Calculated properties

formula	symmetry	functional	remark	ΔEf [eV atom⁻¹]
intermetallic TiNbNi	Ima2	SCAN	doubtful: it includes the strain energy of another functional's geometry	-0.3